DFT results

Compound  Case  Functional  Remark  A_iso(¹⁷⁷Hf) [MHz]  ¹⁷⁷Hf dipolar HFC A_dip (A∥ = A_iso + 2A_dip) [MHz]
ferroelectric orthorhombic hafnium(IV) oxide  Ti substituting for Hf (Ti_{Hf}), charge -2, spin 1, about C1 symmetry, nucleus: Hf with 7 O at 2.04 to 2.23 Å, 3.88 Å from the atom with the most spin  r2SCAN on HSE06 geometries  hardly checked against measurements for such a metal; the electron may be partly the host's own; the isotropic part lacks core polarization  2.17  0.12